formula  space group  case  theory  vacuum work function [eV]
TmNi2P2  I4/mmm  (100) surface, 3.8 Å film  PBEsol+U  3.83
Mg2Au3Ag4  C2/m  (001) surface, 8.1 Å film  HSE12s+SOC  4.60